We ran rigid-ion Morse (force field) on BaSrTi2O6 (P4mm) (remark: doubtful) and found that its softest optical mode frequency at q = 0 (negative if unstable) is 117.5 cm-1.
We ran PET-MAD-S 1.6 (machine-learned potential) on ZnHgTe2 (No. 160) and found that its softest optical mode frequency at q = 0 (negative if unstable) is 31.53 cm-1.